Calculated properties

DFT-PBE predicts that V3NbC3Si in Immm, #71 has a calculated energy gap of 0.00 eV. PBE+D3 predicts that Cd4NSbBr2 in I-4m2, #119 (remark: doubtful) has a near-Fermi-level density of states (DOS, window half-width ≈ 0.2 eV) of 0.243 states/eV per atom.